We ran AM05 on substitutional nitrogen on the carbon site in Nb2CAs MAX phase (dopant: N, 12.5%) and found that its density of states within about 0.4 eV of the Fermi level is 0.376 states/eV per atom.